Crystal  Symmetry  System  Theory  Remark  Result  experiment
cubic ordered Mg0.125Cd0.875Te(110) surface  F-43m, No. 216  -  r2SCAN+rVV10  -  specific surface energy 0.39 J/m2  -
tetragonal Rb2CaH4  I4/mmm, No. 139  -  r2SCAN+U ΔSCF, scaled to measurement  -  estimated E_abs (Ce³⁺, lowest 4f→5d) 2.19 eV  -
LiNbO3-type LiTaO3  -  -  DFT-r2SCAN  -  mass per unit volume 7.45 g/cm^3; energy relative to competing phases -38 meV atom⁻¹; cohesive energy of the solid 6.53 eV atom⁻¹  density = 7450 kg/m³ (single crystal, trigonal 3m)
rhombohedral LuW7S16  R3m, No. 160  -  HSE06+D3  the magnetic order is undecided  maximum on-site magnetic moment 0.37 μB; magnetic polarization J 0.00 T; lowest energy among non-FM spin configurations, referenced to FM -10 meV per magnetic atom  -
tetragonal ordered Mg0.2Hg0.8Te  I-4m2, No. 119  start: HSE06  GW (G0W0@HSE06)  -  calculated bandgap 0.66 eV  -
Ca4MnF10  R-3m  -  r2SCAN+U  -  magnetic moment 0.00 Bohr magnetons per atom  -
tetragonal Ag2MgSiTe4  I-4, No. 82  -  a search for surface states (r2SCAN+rVV10)  a learned potential puts a cut that couldn't be used 0.07 J/m² lower  calculated total extent of surface states into the band gap 0.48 eV; calculated intrusion of filled surface bands into the bulk gap 0.26 eV; calculated extent of unoccupied surface states into the band gap 0.22 eV  -
monoclinic CaFeTeO6  C2, No. 5  -  r2SCAN+rVV10  -  G 53 GPa; elastic modulus 138 GPa  -
arsenopyrite-type RuSbTe  -  -  r2SCAN+rVV10  -  mass per unit volume 8.75 g/cm^3; energy relative to competing phases -36 meV atom⁻¹; cohesive energy of the solid 4.39 eV atom⁻¹  density = 8.87 g/cm³ (arsenopyrite type, 298 K, X-ray density)
trigonal MgBe2As2  P-3m1, No. 164  -  DD-r2SCANH with spin-orbit coupling  -  bandgap difference (lowest direct − fundamental, DD-r2SCANH) 2.12 eV  -
rhombohedral Sn2O3(0001) surface  R-3, No. 148  -  DFT-r2SCAN  -  VBM depth below vacuum 5.68 eV  -
cubic AcGaO3  Pm-3m, No. 221  -  r2SCAN+rVV10  -  volume 12.2 Å³/atom  -
Rb3AuSi4  Pmmn  (010) surface  RPBE  relaxed again to a volume 9% larger than its try's  ΔE_ads(CO) at the RPBE level -0.26 eV  -
monoclinic ordered Hf2.5Zr0.5N2(11-2) surface  C2/m, No. 12  -  r2SCAN+rVV10  -  vacuum work function 3.28 eV  -
MgTaIr2  I4/mmm  -  DFT-r2SCAN  -  calculated bandgap 0.00 eV  -
Sb3TeSe2  P-3m1  (0001) surface  r2SCAN+D4  -  specific surface energy 0.14 J/m2  -
Li2FeCl4  Imma  -  r2SCAN+U+rVV10  -  maximum on-site magnetic moment 3.60 μB; magnetic polarization J 0.00 T; lowest energy among non-FM spin configurations, referenced to FM -1 meV per magnetic atom  -
hexagonal Y5Ga3  P63/mcm, No. 193  -  r2SCAN+rVV10  -  mass per unit volume 5.17 g/cm^3; energy relative to competing phases 34 meV atom⁻¹; cohesive energy of the solid 4.44 eV atom⁻¹; density of states at the Fermi level 0.90 per eV per atom  -
monoclinic GdWO4Cl  C2/m, No. 12  -  DFT-r2SCAN  -  bulk modulus B 74 GPa  -
orthorhombic Hf3As2  Pnma, No. 62  -  DFT-r2SCAN  -  volume 19.3 Å³/atom  -
tetragonal SrSm2FeS5(001) surface  I4/mcm, No. 140  -  DFT-r2SCAN  -  specific surface energy 0.68 J/m2  -
monoclinic Cs2HgIBr3(101) surface  P21/m, No. 11  -  DFT-r2SCAN  -  specific surface energy 0.09 J/m2  -
tetragonal BeCdSi2As4(110) surface  I-4, No. 82  -  DFT-r2SCAN  -  specific surface energy 0.75 J/m2  -
Ag5Cd8  I-43m  (321) surface  DFT-r2SCAN  -  specific surface energy 0.87 J/m2  -
C1b MnPtSn  -  -  DFT-r2SCAN  -  enthalpy of formation -0.55 eV atom⁻¹  -
tetragonal Mg2Ir5ZnB2  P4/mbm, No. 127  -  DFT-r2SCAN  -  mass per unit volume 14.16 g/cm^3; energy relative to competing phases -56 meV atom⁻¹; cohesive energy of the solid 5.78 eV atom⁻¹; density of states at the Fermi level 0.30 per eV per atom  -
orthorhombic Y4PtS2  Cmcm, No. 63  -  DFT-r2SCAN  -  G 45 GPa; elastic modulus 113 GPa  -
tetragonal Mg2ZrSn(104) surface  P4/nmm, No. 129  -  DFT-r2SCAN  -  vacuum work function 3.96 eV  -
TlSbO3  R-3  -  DFT-r2SCAN  -  magnetic moment 0.00 Bohr magnetons per atom  -
hexagonal Nb3AlC2  P63/mmc, No. 194  isolated Na impurity  DFT-r2SCAN  -  E_sol(Na_Al) 2.13 eV; ΔH_sol(Na on Al site) at saturation 2.13 eV; volume change per Na atom substituting for Al 6.4 Å^3  -
tetragonal HfSiP  P4/nmm, No. 129  -  r2SCAN+rVV10  -  enthalpy of formation -0.85 eV atom⁻¹  -
rhombohedral Y2C(0001) surface  R-3m, No. 166  -  DFT (LDA)  -  specific surface energy 0.82 J/m2  -